First-principles data

## La₂MgHf intermetallic [P4/mmm]
r²SCAN results
interband ε2 (3 eV): 9.7
interband ε2 (5 eV): 4.5